{"formula": "clean anatase TiO₂ (001) slab", "case": "etch step CH3F(g) → CH3 (on 1 O) + F (on 1 Ti) (CH3F breaking its C-F bond), 1.28 nm² surface cell", "xc": "r2SCAN+rVV10", "remark": "not checked against measurements; a higher saddle may lie on the way; the saddle covers only a later part of the step", "intrinsic barrier from the adsorbed state [eV]": 1.24, "energy of the transition state relative to the isolated reactants [eV]": 0.53}
{"formula": "polar α-In₂Se₃-type monolayer Ga₂Se₃ covered with a monolayer of MoSe₂", "case": "2×2/√3×√3 stacking, 30° rotation, mismatch taken up by the polar layer, its dipole and fourfold-coordinated side facing MoSe₂", "xc": "rev-vdW-DF2", "remark": "not checked against measurements", "calculated bandgap energy [eV]": 1.04}
{"formula": "the reaction Si2H6* → 2 SiH3* on Rh(111) precovered with 4.0 Cl per nm²", "case": "1.01 nm² cell", "xc": "RPBE//rev-vdW-DF2", "remark": "not checked against measurements; it may split as it lands; an adsorbed state may be short-lived", "ΔE of reaction with adsorbates at infinite separation [eV]": -2.64}
{"formula": "encounter complex of HfI₄ and SiCl₂ preceding the gas-phase insertion that yields Hf(SiCl₂I)I₃", "case": "spin singlet", "xc": "r2SCAN-D4//ωB97X-D3(BJ)", "remark": "not checked against measurements", "relative enthalpy ΔH at 298 K (isolated reactants taken as zero) [kJ mol⁻¹]": -37.8}
{"formula": "CHCHCC adsorbed on Si-terminated CoSi2(111)", "xc": "rev-vdW-DF2", "minimum adsorbate–surface C–Si distance [angstrom]": 1.79, "minimum adsorbate–surface C–Co distance [angstrom]": 1.92, "length of the longest C-C bond within the adsorbed species [angstrom]": 1.49, "r(C–H) within the adsorbate [angstrom]": 1.09}
{"formula": "bixbyite indium sesquioxide", "sg": "Ia-3", "case": "Fᵢ-Fᵢ, charge -1, spin 1/2, about C1 symmetry, nucleus: In with 6 O at 2.11 to 2.24 Å, 4.64 Å from the atom with the most spin", "xc": "PBEsol on HSE06 geometries", "remark": "the sign means little, as η is near 1", "indium-115 quadrupole coupling constant eQV_zz/h [MHz]": -97.7}
{"formula": "Si(111) with one H on each top Si atom", "case": "etch step (*Si)GeH(OH)2 + H2O(g) → *SiH + GeH(OH)3(g) (H2O breaking the last Ge-Si back bond), 1.15 nm² surface cell", "xc": "rev-vdW-DF2//r2SCAN+rVV10", "remark": "not checked against measurements", "ΔE_ads before reaction (negative if bound) [eV]": -0.37, "energy of the separated products relative to the separated reactants [eV]": 0.19, "reaction energy from the separated reactants to the adsorbed products, before desorption [eV]": -0.03, "energy to desorb the gaseous product [eV]": 0.21}
{"formula": "reaction of [Si(OH)₄] with C₆H₆O₂ in water to give [Si(C₆H₅O₂)(OH)₃] and H₂O", "case": "ligand, in any protonation state: catecholate", "xc": "ωB97M-V/SMD//B3LYP-D4 with no outer waters", "remark": "not checked against measurements, and ωB97M-V/SMD's mean absolute error on binding constants is 8.1 log units", "log K at 25 °C": -3.0, "standard Gibbs free energy of reaction at 25 °C [kJ mol⁻¹]": 17.3}
{"formula": "monoclinic gallia", "case": "point defect Nb_Ga, charge +2, on the Ga site with 6 O at 1.94 to 2.07 Å, atom: Ga with 6 O at 1.91 to 2.16 Å, 3.1 Å from the defect", "xc": "HSE06 ΔSCF on r2SCAN geometries", "remark": "such values missed their lab check, which had only other elements", "Ga 2p core-level shift relative to the same site in the perfect crystal [eV]": 0.97, "Ga 2p XPS chemical shift vs. the mean of all gallium sites in the defect-free crystal [eV]": 0.93}
{"formula": "L12 Al3Sc", "sg": "Pm-3m", "case": "Mn on Al's site", "xc": "DFT-r2SCAN", "remark": "not checked against measurements", "algebraically smallest eigenvalue of P_ij, the elastic dipole tensor (positive if the crystal expands) [eV]": 0.4, "second-largest principal component of the elastic dipole tensor (positive if the defect expands the lattice) [eV]": 0.6, "largest eigenvalue of the defect force-dipole tensor (positive when the defect expands the lattice) [eV]": 0.6}
{"formula": "gas-phase reaction HfCl₄(CO)⁻ → HfCl₄⁻ + CO", "xc": "ωB97M-V//ωB97X-D3(BJ)", "remark": "not checked against measurements", "dissociation energy D_0 [eV]": 0.91}
{"formula": "monoclinic IGZO (InGaZnO₄)", "sg": "P2/m", "case": "v_Zn-W_In, Ga and Zn ordered in rows, charge +2, spin 1/2, on the In site with 6 O at a mean 2.19 Å, about C1 symmetry, nucleus: O with 2 Ga at 1.86 to 2.18 Å and 2 Zn at 2.01 to 2.02 Å, 2.55 Å from the atom with the most spin", "xc": "DD-PBE0 on HSE06 geometries", "remark": "not fully relaxed", "¹⁷O hyperfine coupling (A_xx + A_yy + A_zz)/3 [MHz]": -15.0, "axial component of the ¹⁷O hyperfine tensor, (A∥ − A_iso)/2 [MHz]": -14.6, "C_Q(¹⁷O) [MHz]": -2.74, "local spin population from Voronoi analysis [electrons]": 0.081}
{"formula": "aqueous complexation reaction [ZrF₃(H₂O)₅]⁺ + F⁻ = [ZrF₄(H₂O)₄]⁰ + H₂O", "xc": "r2SCAN-D4/SMD//B3LYP-D4 with 12 explicit outer waters", "remark": "the same calculation in ωB97M-V/SMD missed its lab check; the method's mean absolute error on like measurements is 1.9 log units", "log10 of the association constant at 25 °C": 7.4}
{"formula": "cubic iron monoaluminide (FeAl)", "sg": "Pm-3m", "case": "(112) APB, fault vector 1/2[11-1]", "xc": "PBEsol on r2SCAN geometries", "remark": "the same calculation in r2SCAN missed its lab check", "fault energy per unit area [mJ/m²]": 532}
{"formula": "hexagonal silicon carbide (SiC)", "sg": "P6₃mc", "case": "4H, (10-10)[0001] shear, all other stress components relaxed", "xc": "RPBE", "remark": "not checked against measurements; the crystal gives way abruptly", "γ_eng at τ_peak [%]": 29.8}
{"formula": "amorphous indium gallium zinc oxide with an atomic ratio of In:Ga:Zn = 2:1:2", "case": "H atom (neighbours Ga at 1.66 Å (which has 3 O), Zn at 1.68 Å (3 O); nearest O at 2.79 and 2.80 Å) at an O vacancy holding one H (charge 0; as H on metal; the missing O was bonded to 1 In, 1 Ga and 1 Zn; nearest metals Ga at 1.8 Å, Zn at 1.9 Å, In at 2.7 Å, Zn at 3.0 Å and Zn at 3.3 Å)", "xc": "LAK on r2SCAN geometries", "remark": "not checked against measurements; a learned potential made the glass; it may ionize in a larger cell; this form is never the stable one in HSE06", "¹H isotropic hyperfine coupling constant [MHz]": 27.1, "smallest-magnitude eigenvalue of the ¹H hyperfine matrix [MHz]": 23.4, "¹H A-tensor principal value (middle by absolute value) [MHz]": 23.9, "strongest principal hyperfine coupling to the hydrogen-1 nucleus [MHz]": 33.9}